We ran r2SCAN on Ga3 La3 Ni2 [#12] and found that its lightness in the CIE L*a*b* color space is 79, its CIE a* is 1, its b* coordinate in CIELAB colour space is 0.00 and its C*ab is 1.

We ran r2SCAN+rVV10 shifted to the HSE06 gap on As2 Se4 Sr1 [#1] and found that its n(589 nm) at 28° from c is 2.98, its 589 nm refractive index along an indicatrix axis inclined at 45° to b is 3.67 and its 589 nm refractive index along an indicatrix axis inclined at 52° to b is 3.84.